{"compound": "Ru3CuAl4", "space_group": "Cmmm", "method": "r2SCAN meta-GGA", "density [g/cm³]": 7.434, "mean distance to the nearest neighbour [Å]": 2.552, "lattice constant a [Å]": 5.970, "lattice constant b [Å]": 11.69, "lattice constant c [Å]": 3.040, "mean distance from the Cu site to its 8 nearest neighbours [Å]": 2.679}
{"compound": "C1 S1 Sc2", "space_group": "R-3m", "method": "r2SCAN meta-GGA", "density [g/cm³]": 3.627, "mean distance to the nearest neighbour [Å]": 2.419, "lattice constant a [Å]": 3.459, "lattice constant c [Å]": 17.76, "mean distance from the Sc site to its 6 nearest neighbours [Å]": 2.494}
{"compound": "Os1 P1", "space_group": "Pnma", "method": "r2SCAN meta-GGA", "density [g/cm³]": 12.97, "mean distance to the nearest neighbour [Å]": 2.320, "lattice constant a [Å]": 5.471, "lattice constant b [Å]": 3.520, "lattice constant c [Å]": 5.881, "mean distance from the Os site to its 6 nearest neighbours [Å]": 2.468}
{"compound": "In1 O3 Sn1", "space_group": "P-31m", "method": "r2SCAN meta-GGA", "density [g/cm³]": 5.433, "mean distance to the nearest neighbour [Å]": 2.021, "lattice constant a [Å]": 5.490, "lattice constant c [Å]": 6.592, "mean distance from the In site to its 6 nearest neighbours [Å]": 2.166}
{"compound": "HfCo2Sn", "space_group": "P4/mmm", "method": "DFT (PBEsol)", "density [g/cm³]": 11.56, "mean distance to the nearest neighbour [Å]": 2.679, "expt.": "HfCo2Sn (AlCu2Mn type, Fm-3m): density = 11.56 g/cm³ (X-ray density)"}
{"compound": "Ge1 Zn2", "space_group": "Fm-3m", "method": "r2SCAN meta-GGA", "density [g/cm³]": 6.370, "mean distance to the nearest neighbour [Å]": 2.582, "lattice constant a [Å]": 5.963, "mean distance from the Zn site to its 4 nearest neighbours [Å]": 2.582}
{"compound": "MgHg4S4Te", "space_group": "I-4m2", "method": "r2SCAN meta-GGA", "density [g/cm³]": 6.642, "mean distance to the nearest neighbour [Å]": 2.571, "lattice constant a [Å]": 4.277, "lattice constant c [Å]": 29.58, "mean distance from the Hg site to its 4 nearest neighbours [Å]": 2.639}
{"compound": "O6 P1 Pb2 Sc1", "space_group": "P4/mmm", "method": "r2SCAN meta-GGA", "density [g/cm³]": 8.067, "mean distance to the nearest neighbour [Å]": 2.017, "lattice constant a [Å]": 4.020, "lattice constant c [Å]": 7.467, "mean distance from the P site to its 6 nearest neighbours [Å]": 1.855}
{"compound": "Pt1 S4 Sn1", "space_group": "C2/m", "method": "r2SCAN+rVV10", "density [g/cm³]": 5.841, "mean distance to the nearest neighbour [Å]": 2.423, "lattice constant a [Å]": 11.40, "lattice constant b [Å]": 3.607, "lattice constant c [Å]": 6.222, "β of the conventional cell [°]": 100.9}
{"compound": "TaSb", "space_group": "P213", "method": "DFT (PBEsol)", "density [g/cm³]": 12.91, "mean distance to the nearest neighbour [Å]": 2.750, "lattice constant a [Å]": 5.381, "mean distance from the Ta site to its 13 nearest neighbours [Å]": 3.078}
{"compound": "BaPd2Si2", "space_group": "P4/nmm", "method": "DFT (PBEsol)", "density [g/cm³]": 6.969, "mean distance to the nearest neighbour [Å]": 2.652, "lattice constant a [Å]": 4.337, "lattice constant c [Å]": 10.29, "mean distance from the Ba site to its 18 nearest neighbours [Å]": 3.408}
{"compound": "Ga12 Zr1", "space_group": "Fm-3m", "method": "r2SCAN meta-GGA", "density [g/cm³]": 5.384, "mean distance to the nearest neighbour [Å]": 2.458, "lattice constant a [Å]": 10.46, "mean distance from the Ga site to its 5 nearest neighbours [Å]": 2.491}
{"compound": "ordered Ba0.5Sr0.5RhO3", "space_group": "P3m1", "method": "r2SCAN meta-GGA", "density [g/cm³]": 6.244, "mean distance to the nearest neighbour [Å]": 2.138, "lattice constant a [Å]": 5.671, "lattice constant c [Å]": 5.030, "mean distance from the Rh site to its 6 nearest neighbours [Å]": 2.004}
{"compound": "Nb2Mg", "space_group": "I4/mmm", "method": "r2SCAN meta-GGA", "density [g/cm³]": 6.089, "mean distance to the nearest neighbour [Å]": 2.842, "lattice constant a [Å]": 3.465, "mean distance from the Mg site to its 10 nearest neighbours [Å]": 3.015}
{"compound": "Co1 Fe2 Ni1 Ti1", "space_group": "P4mm", "method": "DFT (PBEsol)", "density [g/cm³]": 7.736, "mean distance to the nearest neighbour [Å]": 2.458, "lattice constant a [Å]": 2.890, "lattice constant c [Å]": 14.25, "mean distance from the Ti site to its 12 nearest neighbours [Å]": 2.724}
{"compound": "Po3Sb2", "space_group": "R-3m", "method": "r2SCAN+D3(BJ)", "density [g/cm³]": 8.393, "mean distance to the nearest neighbour [Å]": 3.123, "lattice constant a [Å]": 4.398, "lattice constant c [Å]": 30.85, "mean distance from the Sb site to its 6 nearest neighbours [Å]": 3.166}